Computed values

1. AsCu3S4 in Pmn2_1, Mg-for-As substitution, doped with 12.5% magnesium: r²SCAN+rVV10 theoretical gap between the highest occupied and lowest unoccupied levels 0.000 eV
2. AsGa3NP in P3m1: r²SCAN+rVV10 theoretical gap between the highest occupied and lowest unoccupied levels 0.000 eV
3. InTeI in C2/m, Se substituting for I, 1 in 12: HSE06+D3(BJ) theoretical gap between the highest occupied and lowest unoccupied levels 1.021 eV, total magnetic moment per cell 1 μB, largest on-site spin moment 0.584 μB
4. CrMoF6 in R-3, neutral Mo vacancy, 32-atom cell: HSE06 theoretical gap between the highest occupied and lowest unoccupied levels 0.733 eV, total magnetic moment per cell 18 μB, largest on-site spin moment 2.255 μB
5. K2N2O5 in P1, neutral O vacancy (site 5 of 5), 54-atom cell: B3PW91 theoretical gap between the highest occupied and lowest unoccupied levels 2.551 eV, total magnetic moment per cell 2 μB, largest on-site spin moment 0.905 μB
6. SrAu4Sn in F-43m, Li substituting for Au, 1 in 16: HSE06 theoretical gap between the highest occupied and lowest unoccupied levels 0.000 eV
7. AlGa3In3Sb7 in Cm: BEEF-vdW theoretical gap between the highest occupied and lowest unoccupied levels 0.076 eV
8. Cd2Hg4Se3Te3 in Cm, Li-for-Hg substitution (next to 2 Se and 2 Te), substitution level 1/12: r2SCAN theoretical gap between the highest occupied and lowest unoccupied levels 0.000 eV